Relaxed structures from a DFT study of interstitial Be at the perfect screw dislocation in Si (Fd-3m)

They can include metastable forms and reference structures, such as a clean host or a free molecule. Learned potentials proposed many of the starting structures, and made any amorphous part.

The defect in the dipole's cell (BeSi576, charge +2, net moment 0.9 μB), relaxed in r2SCAN:
577
Lattice="20.3435 -18.8596 1.9249 19.8426 18.8596 -1.9245 0 0 15.3992" pbc="T T T"
Si 28.882 9.818 -0.948
Si 13.283 8.964 -0.691
Si 26.649 9.077 -0.727
Si 13.277 6.609 -0.625
Si 15.502 9.77 -0.553
Si 24.409 13.01 -0.574
Si 17.761 5.875 -0.461
Si 24.433 5.927 -0.526
Si 19.971 9.039 -0.493
Si 22.192 9.844 -0.533
Si 15.503 12.129 -0.524
Si 22.187 12.203 -0.484
Be 32.819 4.637 -0.395
Si 19.978 6.681 -0.448
Si 17.721 12.93 -0.447
Si 17.789 3.52 -0.318
Si 17.703 15.286 -0.318
Si 19.913 16.102 -0.296
Si 13.568 -0.452 0.05
Si 15.732 0.362 -0.026
Si 39.066 0.38 0.003
Si 19.855 18.454 -0.049
Si 5.597 0.442 0.078
Si 28.798 0.534 0.302
Si 24.649 -3.5 0.397
Si 13.501 -2.812 0.363
Si 5.488 2.787 0.357
Si 34.572 3.416 0.353
Si 26.872 -2.692 0.541
Si 11.316 -3.7 0.646
Si 32.273 2.635 0.567
Si 7.718 3.511 0.608
Si 11.302 -6.019 0.723
Si 7.711 5.886 0.703
Si 29.146 -6.668 0.837
Si 29.967 6.699 0.894
Si 30 9.052 0.942
Si 9.05 -6.682 1.047
Si 9.926 9.017 0.969
Si 9.925 6.653 1.05
Si 31.36 -5.9 1.182
Si 27.728 6.015 1.198
Si 12.161 9.761 1.19
Si 25.54 9.852 1.246
Si 31.351 -3.523 1.277
Si 12.202 2.677 1.35
Si 27.736 3.697 1.279
Si 14.407 5.843 1.345
Si 25.541 12.216 1.303
Si 6.762 -2.663 1.378
Si 16.629 6.643 1.44
Si 23.319 6.707 1.411
Si 16.624 9 1.387
Si 23.314 9.065 1.375
Si 18.844 9.804 1.431
Si 14.378 12.916 1.386
Si 4.544 -3.486 1.499
Si 33.58 -2.794 1.517
Si 25.556 2.793 1.54
Si 14.422 3.485 1.494
Si 21.1 5.902 1.484
Si 18.838 12.16 1.472
Si 21.055 12.966 1.463
Si 10.284 -0.549 1.603
Si 18.914 2.734 1.639
Si 21.125 3.545 1.619
Si 21.03 15.32 1.602
Si 33.469 -0.443 1.796
Si 25.501 0.434 1.845
Si 23.336 -0.382 1.919
Si 2.2 0.415 1.903
Si 12.402 0.354 1.885
Si 18.986 0.383 1.907
Si 35.697 0.363 1.894
Si 16.78 -0.432 1.956
Si 6.677 -0.338 2.026
Si 19.164 -16.128 2.176
Si 21.373 -15.307 2.199
Si 21.278 -3.541 2.21
Si 16.83 -2.786 2.189
Si 21.352 -12.952 2.331
Si 16.91 -12.231 2.346
Si 19.085 -6.704 2.34
Si 14.617 -3.588 2.293
Si 23.489 -2.725 2.258
Si 35.649 2.708 2.293
Si 4.363 3.575 2.283
Si 23.569 -12.147 2.407
Si 16.867 -9.867 2.427
Si 23.567 -9.788 2.441
Si 19.095 -9.064 2.382
Si 14.629 -5.944 2.425
Si 21.305 -5.897 2.351
Si 14.664 -12.993 2.513
Si 25.792 -6.626 2.514
Si 10.152 -2.772 2.514
Si 25.787 -8.981 2.579
Si 12.411 -6.732 2.638
Si 28.042 -3.494 2.584
Si 31.127 3.496 2.587
Si 12.394 -9.081 2.652
Si 28.029 -5.862 2.703
Si 8.813 2.869 2.654
Si 31.139 5.858 2.711
Si 28.801 0.56 2.821
Si 8.71 0.563 2.931
Si 28.879 9.842 2.921
Si 7.93 -5.865 3.039
Si 11.059 5.85 3.042
Si 32.508 -6.747 3.105
Si 28.887 2.864 3.111
Si 7.944 -3.496 3.156
Si 30.249 -2.772 3.225
Si 11.06 3.483 3.184
Si 13.282 6.634 3.23
Si 26.639 6.724 3.182
Si 13.277 8.996 3.164
Si 26.651 9.08 3.156
Si 24.423 5.933 3.34
Si 15.502 9.78 3.295
Si 22.188 9.837 3.315
Si 15.496 12.138 3.322
Si 24.406 13 3.266
Si 34.71 -3.584 3.437
Si 17.754 5.867 3.387
Si 19.973 6.674 3.399
Si 19.968 9.031 3.354
Si 22.186 12.195 3.362
Si 17.715 12.94 3.402
Si 36.923 -2.783 3.541
Si 3.395 -2.719 3.48
Si 15.562 2.697 3.474
Si 17.778 3.51 3.528
Si 24.448 3.578 3.465
Si 17.694 15.298 3.532
Si 22.24 2.767 3.567
Si 19.906 16.105 3.558
Si 26.766 -0.342 3.718
Si 3.244 -0.378 3.818
Si 36.876 -0.427 3.773
Si 15.604 0.355 3.832
Si 22.29 0.416 3.834
Si 39.084 0.382 3.827
Si 19.835 18.456 3.823
Si 13.378 -0.459 3.932
Si 20.101 -0.403 3.86
Si 5.407 0.437 3.896
Si 32.493 0.359 3.85
Si 22.498 -16.094 4.099
Si 18.03 -15.347 4.129
Si 17.951 -3.569 4.128
Si 20.162 -2.755 4.107
Si 30.379 -0.552 4.14
Si 24.637 -3.487 4.243
Si 13.488 -2.803 4.212
Si 5.474 2.796 4.208
Si 18.004 -12.992 4.275
Si 24.69 -12.93 4.334
Si 20.226 -12.18 4.261
Si 20.22 -9.822 4.31
Si 15.755 -6.725 4.335
Si 22.438 -6.657 4.3
Si 17.973 -5.925 4.26
Si 34.502 3.498 4.266
Si 15.757 -9.083 4.371
Si 22.443 -9.017 4.351
Si 24.661 -5.85 4.396
Si 26.856 -2.667 4.363
Si 32.289 2.679 4.402
Si 13.524 -12.219 4.467
Si 26.911 -12.148 4.506
Si 13.534 -9.869 4.522
Si 26.911 -9.793 4.519
Si 11.255 -3.521 4.462
Si 7.658 3.686 4.494
Si 11.26 -5.895 4.564
Si 7.671 6.005 4.567
Si 29.148 -6.685 4.692
Si 30.005 6.66 4.704
Si 29.14 -9.043 4.766
Si 9.929 9.025 4.821
Si 30.011 9.023 4.778
Si 9.043 -6.657 4.912
Si 9.922 6.667 4.895
Si 31.4 -6.023 5.017
Si 27.793 5.889 5.049
Si 31.413 -3.704 5.09
Si 12.158 9.775 5.067
Si 25.523 9.877 5.098
Si 6.772 -2.695 5.199
Si 12.213 2.648 5.227
Si 27.798 3.515 5.151
Si 14.407 5.831 5.193
Si 16.625 8.999 5.234
Si 23.307 9.068 5.228
Si 25.526 12.231 5.159
Si 14.383 12.909 5.246
Si 4.551 -3.502 5.337
Si 14.432 3.468 5.348
Si 21.09 5.906 5.336
Si 16.629 6.639 5.29
Si 23.305 6.71 5.267
Si 18.847 9.802 5.278
Si 18.842 12.161 5.315
Si 21.062 12.969 5.31
Si 33.597 -2.814 5.37
Si 25.571 2.786 5.391
Si 21.041 15.327 5.445
Si 8.691 0.533 5.451
Si 18.904 2.735 5.486
Si 21.114 3.55 5.468
Si 33.666 -0.455 5.678
Si 6.572 -0.371 5.73
Si 18.967 0.383 5.733
Si 25.686 0.441 5.664
Si 16.777 -0.435 5.759
Si 23.462 -0.374 5.762
Si 2.198 0.414 5.801
Si 35.83 0.359 5.758
Si 12.299 0.323 5.879
Si 19.164 -16.128 6.019
Si 21.376 -15.315 6.041
Si 16.823 -2.786 6.029
Si 14.613 -3.593 6.137
Si 21.29 -3.529 6.064
Si 23.506 -2.716 6.117
Si 35.68 2.698 6.103
Si 4.358 3.575 6.136
Si 21.353 -12.958 6.177
Si 16.883 -12.209 6.224
Si 19.101 -9.05 6.236
Si 19.094 -6.692 6.194
Si 21.314 -5.886 6.203
Si 14.661 -13.007 6.339
Si 23.572 -12.154 6.255
Si 16.879 -9.852 6.28
Si 23.566 -9.797 6.289
Si 14.629 -5.949 6.265
Si 25.792 -9.014 6.422
Si 12.404 -6.724 6.441
Si 25.787 -6.652 6.358
Si 28.009 -3.502 6.405
Si 8.822 2.756 6.361
Si 31.117 3.485 6.442
Si 12.397 -9.079 6.463
Si 28.011 -5.868 6.545
Si 10.161 -2.88 6.508
Si 31.131 5.853 6.562
Si 30.361 -0.582 6.658
Si 10.264 -0.575 6.784
Si 28.884 9.819 6.756
Si 7.912 -5.856 6.902
Si 30.257 -2.888 6.931
Si 11.041 5.845 6.885
Si 32.503 -6.731 7.003
Si 7.913 -3.492 7.037
Si 11.028 3.477 7.006
Si 26.647 6.729 6.972
Si 13.283 8.964 7.008
Si 26.651 9.078 6.975
Si 28.912 2.757 7.088
Si 13.277 6.608 7.075
Si 15.502 9.768 7.145
Si 24.409 13.011 7.128
Si 17.761 5.876 7.241
Si 24.434 5.928 7.177
Si 19.97 9.039 7.207
Si 22.191 9.844 7.169
Si 15.504 12.126 7.174
Si 22.186 12.204 7.216
Si 17.723 12.926 7.249
Si 34.712 -3.598 7.292
Si 3.415 -2.72 7.321
Si 15.58 2.705 7.334
Si 24.446 3.572 7.309
Si 19.978 6.682 7.256
Si 36.921 -2.789 7.404
Si 22.235 2.767 7.408
Si 17.79 3.521 7.384
Si 17.706 15.28 7.376
Si 19.915 16.1 7.402
Si 32.398 0.318 7.551
Si 22.287 0.413 7.638
Si 19.858 18.452 7.646
Si 13.568 -0.452 7.75
Si 3.375 -0.376 7.675
Si 20.081 -0.403 7.686
Si 26.665 -0.372 7.708
Si 36.879 -0.439 7.67
Si 15.733 0.363 7.674
Si 39.066 0.382 7.7
Si 5.598 0.441 7.777
Si 22.49 -16.092 7.956
Si 18.044 -15.34 7.977
Si 17.942 -3.563 7.975
Si 20.154 -2.754 7.953
Si 28.785 0.532 7.986
Si 18.019 -12.986 8.118
Si 20.235 -12.178 8.11
Si 22.439 -6.661 8.15
Si 17.966 -5.921 8.109
Si 24.646 -3.503 8.097
Si 13.502 -2.811 8.063
Si 5.488 2.786 8.054
Si 34.53 3.466 8.084
Si 24.691 -12.929 8.191
Si 20.226 -9.822 8.157
Si 15.751 -9.08 8.22
Si 22.446 -9.019 8.199
Si 15.746 -6.722 8.187
Si 24.661 -5.862 8.244
Si 26.867 -2.696 8.239
Si 32.314 2.641 8.204
Si 13.519 -12.225 8.296
Si 11.316 -3.698 8.348
Si 7.719 3.511 8.306
Si 26.905 -12.128 8.403
Si 13.523 -9.861 8.359
Si 26.908 -9.777 8.395
Si 11.303 -6.016 8.426
Si 7.71 5.885 8.401
Si 29.145 -6.671 8.537
Si 29.144 -9.035 8.617
Si 30.012 6.673 8.553
Si 30.02 9.031 8.629
Si 9.925 6.652 8.75
Si 9.925 9.016 8.669
Si 9.051 -6.682 8.75
Si 31.36 -5.906 8.882
Si 27.762 6.005 8.881
Si 12.16 9.759 8.891
Si 25.542 9.851 8.946
Si 31.354 -3.532 8.975
Si 12.202 2.677 9.05
Si 27.751 3.686 8.957
Si 14.407 5.843 9.045
Si 25.542 12.216 9.004
Si 6.762 -2.663 9.08
Si 16.628 6.643 9.141
Si 23.324 6.707 9.114
Si 16.623 9 9.088
Si 23.316 9.065 9.077
Si 18.843 9.804 9.132
Si 14.381 12.905 9.087
Si 4.544 -3.485 9.2
Si 33.588 -2.815 9.218
Si 25.567 2.794 9.236
Si 14.422 3.485 9.194
Si 21.104 5.903 9.187
Si 18.837 12.16 9.172
Si 21.054 12.966 9.163
Si 10.284 -0.548 9.306
Si 18.916 2.736 9.342
Si 21.128 3.546 9.323
Si 21.029 15.321 9.302
Si 33.485 -0.473 9.488
Si 25.501 0.434 9.544
Si 23.336 -0.381 9.619
Si 35.706 0.349 9.596
Si 2.202 0.415 9.6
Si 12.403 0.354 9.585
Si 18.988 0.384 9.608
Si 16.781 -0.431 9.656
Si 6.676 -0.337 9.727
Si 19.165 -16.126 9.871
Si 21.374 -15.307 9.896
Si 21.28 -3.539 9.91
Si 16.831 -2.785 9.889
Si 21.355 -12.951 10.027
Si 19.09 -6.699 10.04
Si 14.618 -3.587 9.993
Si 23.49 -2.723 9.957
Si 35.669 2.692 9.95
Si 4.366 3.576 9.98
Si 16.887 -12.22 10.065
Si 23.571 -12.146 10.105
Si 16.878 -9.861 10.124
Si 23.567 -9.788 10.14
Si 19.099 -9.056 10.082
Si 14.63 -5.943 10.123
Si 21.308 -5.894 10.051
Si 14.666 -13.03 10.158
Si 25.792 -6.626 10.213
Si 10.152 -2.772 10.216
Si 31.157 3.472 10.243
Si 12.411 -9.087 10.331
Si 25.786 -8.982 10.278
Si 12.415 -6.739 10.336
Si 28.041 -3.496 10.281
Si 28.028 -5.863 10.402
Si 8.812 2.869 10.354
Si 31.169 5.834 10.384
Si 28.804 0.559 10.505
Si 8.709 0.564 10.632
Si 28.891 9.825 10.608
Si 7.932 -5.867 10.741
Si 11.057 5.849 10.742
Si 32.509 -6.75 10.805
Si 28.913 2.862 10.791
Si 7.944 -3.497 10.858
Si 30.25 -2.777 10.921
Si 11.059 3.483 10.884
Si 13.281 6.633 10.931
Si 26.667 6.719 10.869
Si 13.276 8.996 10.865
Si 26.66 9.076 10.851
Si 24.443 5.932 11.037
Si 15.502 9.778 10.998
Si 22.188 9.837 11.014
Si 15.497 12.135 11.026
Si 24.406 13 10.965
Si 34.717 -3.6 11.136
Si 17.754 5.867 11.087
Si 19.973 6.675 11.099
Si 19.968 9.032 11.054
Si 22.185 12.195 11.062
Si 17.716 12.936 11.104
Si 36.93 -2.8 11.239
Si 3.394 -2.718 11.18
Si 15.562 2.697 11.175
Si 17.777 3.51 11.228
Si 24.464 3.577 11.165
Si 17.695 15.293 11.235
Si 22.251 2.768 11.269
Si 19.906 16.104 11.259
Si 26.771 -0.341 11.413
Si 3.243 -0.378 11.518
Si 36.89 -0.45 11.46
Si 32.506 0.332 11.528
Si 15.603 0.354 11.532
Si 22.293 0.416 11.535
Si 39.091 0.376 11.523
Si 19.836 18.454 11.524
Si 13.378 -0.46 11.632
Si 20.103 -0.402 11.56
Si 5.407 0.437 11.597
Si 22.502 -16.095 11.793
Si 18.04 -15.351 11.827
Si 17.952 -3.568 11.828
Si 20.164 -2.754 11.807
Si 30.382 -0.553 11.823
Si 24.639 -3.485 11.942
Si 13.488 -2.804 11.911
Si 5.474 2.796 11.908
Si 34.534 3.478 11.937
Si 18.022 -12.994 11.96
Si 24.692 -12.93 12.032
Si 20.237 -12.18 11.961
Si 20.223 -9.822 12.008
Si 15.756 -6.725 12.034
Si 22.44 -6.656 11.999
Si 17.974 -5.924 11.959
Si 13.548 -12.24 12.123
Si 15.759 -9.082 12.065
Si 22.445 -9.016 12.051
Si 24.663 -5.848 12.096
Si 26.858 -2.665 12.061
Si 32.321 2.654 12.057
Si 26.912 -12.147 12.206
Si 13.542 -9.888 12.206
Si 26.912 -9.792 12.219
Si 11.256 -3.527 12.162
Si 7.658 3.687 12.194
Si 11.264 -5.903 12.261
Si 7.67 6.006 12.268
Si 29.149 -6.684 12.391
Si 30.029 6.646 12.366
Si 29.14 -9.043 12.466
Si 9.929 9.026 12.521
Si 30.019 9.013 12.477
Si 9.049 -6.669 12.609
Si 9.921 6.668 12.596
Si 31.4 -6.023 12.717
Si 31.413 -3.703 12.789
Si 27.828 3.511 12.843
Si 27.81 5.885 12.751
Si 12.158 9.776 12.768
Si 25.526 9.874 12.792
Si 6.771 -2.695 12.899
Si 12.212 2.648 12.927
Si 14.406 5.831 12.892
Si 16.624 8.998 12.936
Si 23.309 9.067 12.926
Si 25.528 12.228 12.856
Si 14.382 12.911 12.949
Si 4.551 -3.502 13.037
Si 14.43 3.468 13.048
Si 21.094 5.906 13.033
Si 16.628 6.638 12.99
Si 23.311 6.709 12.96
Si 18.846 9.803 12.979
Si 18.842 12.161 13.018
Si 21.062 12.97 13.01
Si 33.602 -2.824 13.067
Si 25.591 2.786 13.093
Si 21.041 15.327 13.147
Si 8.69 0.533 13.152
Si 18.906 2.735 13.185
Si 21.117 3.55 13.166
Si 33.681 -0.466 13.357
Si 6.571 -0.371 13.431
Si 35.849 0.332 13.442
Si 18.967 0.383 13.433
Si 25.695 0.441 13.362
Si 16.777 -0.436 13.459
Si 23.467 -0.372 13.462
Si 2.198 0.413 13.502
Si 12.298 0.323 13.578
Si 19.182 -16.133 13.708
Si 21.388 -15.316 13.74
Si 16.823 -2.787 13.729
Si 14.612 -3.595 13.837
Si 21.292 -3.528 13.764
Si 23.508 -2.715 13.816
Si 35.715 2.668 13.763
Si 4.36 3.575 13.839
Si 21.362 -12.959 13.874
Si 16.906 -12.21 13.906
Si 19.102 -9.05 13.935
Si 19.094 -6.692 13.893
Si 21.315 -5.886 13.903
Si 14.692 -13.022 13.994
Si 23.579 -12.153 13.955
Si 16.88 -9.854 13.974
Si 23.569 -9.796 13.989
Si 14.629 -5.951 13.963
Si 12.405 -9.095 14.149
Si 25.795 -9.011 14.122
Si 12.407 -6.733 14.14
Si 25.79 -6.648 14.057
Si 28.013 -3.494 14.103
Si 8.821 2.756 14.061
Si 31.12 3.44 14.072
Si 28.015 -5.863 14.245
Si 10.161 -2.882 14.206
Si 30.359 -0.568 14.342
Si 31.068 5.875 14.298
Si 10.264 -0.577 14.482
Si 7.914 -5.86 14.596
Si 30.262 -2.878 14.63
Si 11.041 5.845 14.584
Si 32.503 -6.729 14.703
Si 7.914 -3.495 14.735
Si 11.028 3.477 14.706
Si 26.647 6.729 14.669
Si 28.904 2.766 14.817
Si 34.71 -3.594 14.997
Si 3.414 -2.72 15.022
Si 15.579 2.705 15.033
Si 24.449 3.571 15.005
Si 36.921 -2.789 15.107
Si 22.237 2.765 15.105
Si 32.41 0.316 15.221
Si 22.287 0.411 15.337
Si 3.374 -0.376 15.376
Si 20.08 -0.405 15.386
Si 26.673 -0.365 15.409
Si 36.878 -0.439 15.374
Si 22.493 -16.093 15.658
Si 18.069 -15.35 15.666
Si 17.94 -3.568 15.674
Si 20.152 -2.757 15.652
Si 18.032 -12.998 15.797
Si 20.244 -12.179 15.807
Si 22.441 -6.66 15.849
Si 17.962 -5.927 15.809
Si 24.692 -12.928 15.893
Si 13.556 -12.219 15.942
Si 20.226 -9.823 15.855
Si 15.748 -9.093 15.917
Si 22.447 -9.018 15.899
Si 15.739 -6.729 15.887
Si 24.663 -5.859 15.943
Si 26.906 -12.127 16.104
Si 13.503 -9.845 16.078
Si 26.909 -9.776 16.096
Si 29.145 -9.032 16.317
